Computed values

Task: estimate the RPBE on rescaled r²SCAN geometries result for the V_Ni–Cl complex in nickel monosilicide (NiSi) in Pnma (Cl next to 5 Ni and 1 Si, one Si atom moved from its own site to a site of Ni) (remark: not checked against measurements; the small cell strains the interstitial, raising its energy).
Answer: interstitial Cl–vacancy binding energy without zero-point correction (positive = attractive) 1.79 eV and energy released when the vacancy captures an interstitial Cl atom (positive if exothermic, with r²SCAN zero-point correction) 1.78 eV

Q: What does r²SCAN-D4/SMD//B3LYP-D4 with no outer waters give for the aqueous conversion of [Zr(C2H4NO2)2(OH)2(H2O)] (capped octahedral, singlet, ligand bound by 2 amine N and 2 carboxyl O) to [Zr(C2H4NO2)(C2H5NO2)(OH)3] (octahedral, singlet, ligand bound by 1 amine N and 2 carboxyl O, protonated at amine N) (balanced by liquid water; ligand, in any protonation state: glycinate) (remark: not checked against measurements)?
A: The standard Gibbs free energy change at 25 °C is -1.8 kJ/mol.

Task: estimate the DFT-LDA result for Al-substituted rutile TiO2 (16-f.u. supercell, 2 Al_Ti, 1 oxygen vacancy) (lowest arrangement found, (101) film at -2% biaxial strain, space group P1, the ideal rutile cell's axes, single domain at 0 K and fixed strain) (remark: the same calculation in r2SCAN+rVV10 missed its lab check; the rutile cell can't hold a distortion that may lower it; functionals disagree over twofold along one direction; for one orientation of the dopants; the cell is polar, so this may be a frozen ferroelectric's response; undoped rutile TiO2 comes out much too soft).
Answer: average static dielectric constant 120, static εr perpendicular to the film surface 205, static k-value in the a direction 69.5, static relative permittivity along the b axis 64.7 and εc(0) 226

Q: What does RPBE ΔSCF on r²SCAN+rVV10 geometries give for an N atom (bonded to 2 C and Zr, and to Ru of the surface; one of 2 alike) of intact adsorbed Zr(NMe2)4 on (2×2)-O/Ru(0001) (0.25 ML, hcp hollow) (coverage 0.99 per nm²) (remark: its lab check passed, but had no case like this)?
A: The N 1s XPS peak position on a Fermi-referenced binding-energy scale calibrated with one measured line is 397.59 eV.

Q: What does DFT (r2SCAN) give for a Nb vacancy (VNb) in niobium trialuminide (Al3Nb) in I4/mmm (D022 structure) (remark: this method missed its lab check on diffusion in compounds)?
A: The effective formation energy at 300 °C and exact stoichiometry is 1.87 eV.

Task: estimate the HISS result for missing N atom near the interface of a Si3N4 film on Si(001) (3.7 Å into the amorphous Si3N4 from interface 1, at a site bonded to 3 Si) (remark: one site in one model; the same calculation in HSE06 missed its lab check).
Answer: U_eff = E(q+1) + E(q−1) − 2E(q) at q = 0 0.20 eV

Task: estimate the HSE06 (relaxed in HSE06) result for Cl_i in low-density a-InGaZnO4 (ρ = 4.75 g/cm³) (at a site where it rests at charge -1 as a chloride ion, with Cl bonded to Zn at 2.28 Å, In at 2.83 Å, In at 2.98 Å, Fermi level at the conduction band minimum, against ½Cl2) (remark: a learned potential made the glass; not checked against measurements; one site in one model).
Answer: energy of formation for charge state -1 -1.95 eV

Task: estimate the ωB97X-D3(BJ) result for gaseous Ta(OH) (name: hydroxotantalum).
Answer: zero point energy (ZPE) 0.303 eV

Q: What does RPBE//rev-vdW-DF2 give for the reaction MoO2Br2* + B* → MoO2Br* + BBr* on Mo(321) (remark: this method puts whole depositions too far uphill)?
A: The energy of reaction with all species adsorbed separately is 0.37 eV.

Task: estimate the PBEsol on rescaled r²SCAN geometries result for interstitial N paired with interstitial O in copper (Cu) in Fm-3m (108-site supercell, 2.67 Å apart, sharing 2 host neighbours, N beside 6 Cu, O beside 6 Cu) (remark: not checked against measurements).
Answer: E_bind (> 0 attractive, < 0 repulsive) 0.018 eV

Q: What does optB88-vdW//r²SCAN+rVV10 give for the reaction O-H* + MoOCl4 → O-MoCl4(OH)* on a-MoO3 with 4.1 OH/nm² (Mo native oxide model) (1.46 nm² cell) (remark: not checked against measurements; one patch of a glass that a learned potential made)?
A: The ΔE, separated reactants → adsorbed products is -0.16 eV.

Q: What does BEEF-vdW on rescaled rev-vdW-DF2 geometries give for a single Hf_Si defect 4.5 Å beneath the Si-terminated CoSi2(111) surface (remark: the same calculation in rev-vdW-DF2 missed its lab check on pure metals; the thin clean slab is slightly more stable with its upper planes slid)?
A: The substitution energy E_sub (Hf on the Si site, elemental solid reference states) is 0.43 eV and the impurity segregation energy, E(this site) − E(same site type 6.1 Å deep) is -0.02 eV.

Task: estimate the rev-vdW-DF2 result for the dissociation of adsorbed CH2CH into adsorbed C2H2 and H on the Al/Ni-terminated NiAl(110) surface (remark: this method missed its lab check).
Answer: ETS − EIS, with the adsorbed reactant as initial state 0.55 eV

Q: What does r²SCAN with semicore states give for an O atom (bonded to 2 In and 2 Ga at 1.91 to 2.26 Å) in amorphous In-Ga-O with In:Ga = 2:1 (defect-free, quenched sample 1) (remark: such values missed their lab check; a learned potential made the glass)?
A: The C_Q(¹⁷O) is 2.35 MHz.

Task: estimate the HSE06 on r²SCAN geometries result for an O atom (neighbours Ga at 1.83 Å (which has 4 O), Ga at 1.88 Å (4 O), Ga at 1.94 Å (3 O); 2.7 Å from the defect) at an O vacancy (charge +1; the missing O was bonded to 3 Ga; nearest metals Ga at 1.8 Å, Ga at 1.9 Å, Ga at 2.9 Å, Zn at 3.7 Å and Ga at 3.7 Å) in amorphous Ga-Zn-O with Ga:Zn = 5:1 (remark: not checked against measurements; a learned potential made the glass; this form is never the stable one in HSE06).
Answer: A_iso(¹⁷O) -93.0 MHz, smallest-magnitude ¹⁷O A-tensor principal component -84.0 MHz, ¹⁷O hyperfine principal value (intermediate in magnitude) -84.0 MHz and ¹⁷O HFC tensor principal value of greatest magnitude -110 MHz

Task: estimate the r²SCAN+rVV10 result for Mo_4 on graphene (unreacted with the surface) (remark: this method missed its lab check).
Answer: energy of the heaped or upright form less the flat-lying form -0.59 eV

Q: What does HSE06 on r²SCAN geometries give for an O atom (neighbours In at 2.09 Å (which has 5 O), In at 2.16 Å (6 O), In at 2.19 Å (6 O); 3.59 Å from the defect) at an O vacancy (charge +2; the missing O was bonded to 2 In and 1 Ga; nearest metals Ga at 2.4 Å, In at 2.6 Å, Ga at 3.2 Å, In at 3.3 Å and Zn at 3.4 Å) in a-InGaZnO (In:Ga:Zn = 3:1:2) (remark: such values missed their lab check; a learned potential made the glass)?
A: The C_Q(¹⁷O) is 5.83 MHz and the asymmetry parameter of the nuclear quadrupole interaction is 0.39.

Task: estimate the LDA on r²SCAN+rVV10 geometries result for Gd dopant on the Hf site at the 180° (100) domain wall in orthorhombic Pca2_1 HfO2 (with the tetragonal pattern kept and the polar layers in register, charge -1, defect at (0, 0, 0) of the non-polar parent's cell, one defect per 51 Å² of wall, wall moving with oxygen staying in its cation tetrahedron) (remark: not checked against measurements; the fixed cell favours places midway through a step; depends on the cell's width; uncorrected for its images' field, which can attract the wall).
Answer: Ea for the wall step through the defect, easier direction 0.041 eV, activation energy of the single wall step that crosses the defect, taken in the harder direction 0.042 eV, Ea for domain-wall motion past the defect (overall, easy direction) 0.402 eV and overall energy barrier for the domain wall to pass the defect, harder direction 0.406 eV

Task: estimate the CCSD(T)//ωB97X-D3(BJ) result for the gas-phase ion-pair formation e⁻ + MoOF4 → MoOF3⁺ + F⁻ + e⁻ (remark: not checked against measurements; some of this molecule's thresholds have a large triples correction).
Answer: thermodynamic threshold energy at 0 K 10.14 eV

Task: estimate the DFT (r2SCAN) result for interstitial H near the Si0.75Ge0.25/Si(001) heterointerface, Si0.75Ge0.25 coherent with the Si substrate (4.1 Å into the Si0.75Ge0.25 from interface 1, bonded to 1 Ge + 1 Si at charge +1, bonded to 1 Si at charge -1) (remark: one site in one model; shallow levels aren't counted).
Answer: most stable defect charge state with the Fermi energy at the valence-band maximum of Si0.75Ge0.25 1 e and stable defect charge state at EF = EC of Si0.75Ge0.25 -1 e

Q: What does PBE0-D3(BJ) on r²SCAN+rVV10 geometries give for one CH4 molecule in glassy SiO2 (at one cell's lowest site, centred 3.01 Å from the nearest atom of the undisturbed glass, closest contact H to O 2.68 Å) (remark: not checked against measurements; a learned potential made the glass)?
A: The insertion energy (from the gas phase, negative when bound) is -0.28 eV.

Q: What does r²SCAN+rVV10 give for Ce-substituted Pca2₁ HfO2, 6.25% of cation sites ((001) film at -2% biaxial strain, one quasi-random Hf30Ce2O64 cell, single domain, axis 1 the long one and 3 along the polarization as counted from fluorite) (remark: not checked against measurements)?
A: The e33 is -0.91 C/m2, the e31 is -0.88 C/m2, the e32 is -1.47 C/m2, the e15 is 0.00 C/m2 and the e24 is 0.78 C/m2.

Task: estimate the r²SCAN with spin–orbit coupling result for C15 NaPt2 in Fd-3m (r2SCAN structure).
Answer: ⟨vF⟩ 6.58 ×10⁵ m/s

Task: estimate the PBEsol on r²SCAN+rVV10 geometries result for an unsupported (011) nanosheet comprising 4 cationic layers of orthorhombic Pca21-ZrO2 (polar axis c, with 3 H2O taken up on each face and 1 × (H⁺ taken off on the positive face and H⁺ added on the negative face) per 38 Å² cell) (remark: not checked against measurements; some molecules are loosely bound and turn easily; sensitive to the arrangement of H).
Answer: E_vac at the face with positive polarisation charge referenced to E_vac at the face with negative polarisation charge -0.02 eV

Q: What does PBE0-D3(BJ) give for gaseous [HfMe4]2?
A: The shortest centre–ligand Hf–C bond length is 2.204 Å, the longest Hf-C bond length, centre to ligand is 2.426 Å, the partial charge on the central Hf from IAO population analysis is 1.42 e, the QTAIM atomic charge q(Hf) at the central atom is 2.30 e and the through-space distance between the two central atoms is 3.172 Å.

Q: What does DFT-LDA give for orthorhombic Pca2₁ HfO2 ((101) film at 0% biaxial strain, uniform polarization reversal with oxygen crossing the cation planes, through Pbcm) (remark: the same calculation in r2SCAN+rVV10 missed its lab check; real films switch at far lower fields)?
A: The intrinsic Ec from the steepest slope of the path (forward) is 18.6 MV/cm and the Ec,int from the path's maximum slope, backward direction is 18.6 MV/cm.

Task: estimate the HSE06 ΔSCF result for an O atom (bonded to 2 Si at 1.64 to 1.67 Å with an angle of 136°; 1.0 Å into the amorphous SiO2 from the interface at the Si face (0001) of 4H-SiC) in a stack of SiO2 on the polar planes of SiC (4H polytype, model 4) (remark: atoms' shifts narrowly missed their lab check; one small model of the interface).
Answer: ΔBE(O 1s) vs. the amorphous SiO2 interior mean -0.74 eV

Q: What does optB86b-vdW on r²SCAN geometries give for Ni diffusion by exchange with a vacancy in titanium disilicide (TiSi2) in Fddd (on Ti's site, paired with a vacancy of Ti, axes a < b < c) (remark: not checked against measurements; an upper bound; may be too low, as another hop didn't converge; activation energies built on it missed their lab check)?
A: The migration energy along [110] is 3.95 eV and the peak energy of the highest impurity–vacancy exchange step, measured from the most strongly bound impurity–vacancy pair is 2.87 eV.

Q: What does DFT (r2SCAN) give for a Na-on-Nb substitution (NaNb) in ferroelectric lithium metaniobate in R3c (remark: this charge state isn't settled)?
A: The local magnetic moment on the Na atom in charge state +3, within its PAW sphere is 0.00 μ_B and the local magnetic moment on the Na atom in charge state +1, within its PAW sphere is 0.00 μ_B.

Q: What does ωB97M-V/SMD//B3LYP-D4 give for the aqueous cleavage of the Si-Si bond of SiH(OSiH3)2-SiH3 (a cluster model of silicon's native oxide) by HF (3 further explicit waters, etchant at 1 mol/L, associative path) (remark: this method missed its lab check; in ωB97M-V/SMD it lies below a neighboring minimum, so is no barrier from that side)?
A: The Gibbs energy ΔG of transition state 3 (involving 2 hydrogen transfers) at 25 °C referenced to the reactants at infinite separation is 61.1 kJ/mol.

Task: estimate the hybrid DFT (HSE06) result for a Ti-on-Sn substitution (TiSn) in tetragonal rutile tin(IV) oxide (charge +1, spin 1/2, about C2v symmetry, nucleus: Ti with 6 O at 1.85 to 2.21 Å, part of the defect, 2.21 Å from the atom with the most spin) (remark: transition-metal guests' couplings missed their lab check).
Answer: isotropic hyperfine parameter a for ⁴⁷Ti 2.34 MHz and axial component of the ⁴⁷Ti hyperfine tensor, (A∥ − a_iso)/2 -0.12 MHz

Q: What does ωB97M-V//PBE0-D3(BJ) give for gaseous GeF2?
A: The ground-state spin multiplicity is 1.